monoclinic ordered Ba0.5Sr0.5PbSe2 (P2/m, #10) was studied in SOGGA, where its energy of formation equals -1.2 eV/atom. trigonal Ti2N2S (P-3m1, #164) was studied in DFT (PBEsol), where its energy of formation equals -1.5 eV/atom. Within DFT (r2SCAN), MoNi3Si5 (P3m1) is found to have an energy of formation of -0.3 eV/atom. In6AlPSb6 (Imm2) was studied in DFT (PBEsol), where its energy of formation equals -0.1 eV/atom. Within DFT (r2SCAN), UIrGa5 (P4/mmm) is found to have an energy of formation of -0.5 eV/atom. Within r²SCAN+rVV10, tetragonal Li3MgV2Pd18 (I4mm, #107) (remark: doubtful: it includes the strain energy of another functional's geometry) is found to have an energy of formation of -0.3 eV/atom. Within vdW-DF-cx, tetragonal Nb7Ru (I4/mmm, #139) is found to have an energy of formation of -0.1 eV/atom. Within PET-OMat-S (machine-learned potential), PdCo2B (Cmcm) is found to have an energy of formation of -0.1 eV/atom. Within DFT-LDA, tetragonal Nb2MnIr2NiAl2 (P-4m2, #115) (remark: doubtful: it includes the strain energy of another functional's geometry) is found to have an energy of formation of -0.5 eV/atom. Within hybrid DFT (HSE06), tetragonal Cu4NiAl5 (P4/mmm, #123) is found to have an energy of formation of -0.3 eV/atom. cubic H8As2ClF (F-43m, #216) was studied in r²SCAN+D3(BJ) (remark: doubtful: it includes the strain energy of another functional's geometry), where its energy of formation equals -0.2 eV/atom. Within DFT (PBEsol), rhombohedral ordered Sc0.6In0.2Al0.2N (R3m, #160) is found to have an energy of formation of -1.4 eV/atom. Within rVV10, C11H17NSe3 (P1) is found to have an energy of formation of -0.1 eV/atom. Within SCAN, monoclinic PbMgSe2 (Cm, #8) (remark: doubtful: it includes the strain energy of another functional's geometry) is found to have an energy of formation of -1.0 eV/atom. orthorhombic MoSi3C4 (Fmm2, #42) (Aem2 order) was studied in DFT (PBEsol), where its energy of formation equals 0.2 eV/atom. As measured, Fe2O3 (R-3c) has a formation enthalpy of -823 kJ/mol (298 K). Within AM05, β-diiron trioxide (remark: doubtful: it includes the strain energy of another functional's geometry) is found to have an energy of formation of -1.1 eV/atom. Within DFT-LDA, CoPtNi6Si8 (Pm) (remark: doubtful: it includes the strain energy of another functional's geometry) is found to have an energy of formation of -0.6 eV/atom. ZnCu2Al2S6 (P1) was studied in PET-OMat-S (machine-learned potential), where its energy of formation equals -0.7 eV/atom. Within RPA@PBEsol, cubic TiMnFe4 (F-43m, #216) (remark: doubtful: it includes the strain energy of another functional's geometry) is found to have an energy of formation of -0.1 eV/atom. Within DFT (r2SCAN), Sr2HfSnSe6 (P4mm) is found to have an energy of formation of -1.3 eV/atom. Within PET-MAD-S 1.6 (machine-learned potential), Hg6Se5Te (P-3m1) is found to have an energy of formation of -0.1 eV/atom. tetragonal Pt5Ni (P4/mmm, #123) (spins ferromagnetic) was studied in vdW-DF2 (remark: doubtful: it includes the strain energy of another functional's geometry), where its energy of formation equals 0.2 eV/atom. LiHg2AlSe4 (I-4) was studied in PET-OMat-S+D3(BJ) (machine-learned potential), where its energy of formation equals -0.6 eV/atom. Within WC, orthorhombic TaW3 (Immm, #71) (remark: doubtful: it includes the strain energy of another functional's geometry) is found to have an energy of formation of -0.1 eV/atom. hexagonal SrHOF (P6_3mc, #186) was studied in SevenNet-0 (machine-learned potential), where its energy of formation equals -2.6 eV/atom. monoclinic ordered Rb1.5K0.5CuSb (Pm, #6) was studied in PET-MAD-S 1.6+D3(BJ) (machine-learned potential) (remark: doubtful: it relaxed to a cell whose proportions differ from the given one's by over 8%), where its energy of formation equals -0.4 eV/atom. trigonal RuCoPt2Al6 (P3m1, #156) was studied in DFT (r2SCAN), where its energy of formation equals -0.7 eV/atom. tetragonal CsRbHgTe (P4_222, #93) was studied in DFT (r2SCAN), where its energy of formation equals -0.9 eV/atom. tetragonal ordered SrZn2Ge0.5Si1.5 (P-4m2, #115) was studied in DFT (r2SCAN), where its energy of formation equals -0.3 eV/atom. orthorhombic BaAgInGa2 (Imm2, #44) was studied in DFT (r2SCAN), where its energy of formation equals -0.4 eV/atom. rhombohedral Li4BaAs2 (R-3m, #166) was studied in DFT (r2SCAN), where its energy of formation equals -1.0 eV/atom. rhombohedral ordered Ba0.5Sr0.5TlI3 (R3, #146) was studied in DFT (r2SCAN), where its energy of formation equals -1.6 eV/atom.